First-principles data

Co$_{5}$Mg$_{4}$O$_{18}$Te$_{3}$ (space group C2/c) was studied in r²SCAN+U, where its formation energy relative to the convex hull equals 16 meV per atom, its volumetric mass density equals 5.20 g/cc and its formation energy E$_{f}$ calculated with spin–orbit coupling (SOC) equals -1.777 eV per atom.
Within DFT (r2SCAN), Au$_{4}$In$_{2}$LaSc (space group R$\bar{3}$m) is found to have a small-sphere absorption in water over the 400–700 nm range of 23 μm²/μm³ and a small-sphere absorption in water over the 700–1350 nm range of 3.8 μm²/μm³.
Within DFT (r2SCAN), Ag$_{2}$AlPd$_{3}$ (space group Cmmm) is found to have a Fermi-level density of states of 0.23 per eV per atom.
C$_{13}$H$_{12}$F$_{3}$N$_{5}$ (space group P$\bar{1}$) was studied in r²SCAN+rVV10, where its formation energy relative to the convex hull equals 320 meV per atom, its cohesive energy per atom equals 4.90 eV per atom and its volumetric mass density equals 1.56 g/cc.